Computed values

ordered Ta0.25Nb0.75O2 (P2/m) was studied in DFT-r2SCAN, where its electronic density of states near the Fermi level (within about 0.4 eV) equals 0.405 states/eV per atom.
ordered Sn0.125Si0.375Ge0.5 (Amm2) was studied in DFT-r2SCAN, where its unit-cell parameter a equals 4.019 Å, its lattice constant b equals 8.049 Å, its lattice parameter c equals 11.38 Å, its ρ_calc equals 4.452 g/cc, its mean NN distance equals 2.426 Å and its shortest bond length from Ge to its first coordination sphere equals 2.378 Å.
Within DFT-PBEsol, K2NiF4-type potassium tetrafluorocobaltate(II) is found to have a V/N of 15.0 Å³/atom.
Within PET-OMat-S (machine-learned potential), Pb2HgSeTe2 (P-3m1) is found to have a V/N of 31.5 Å³/atom.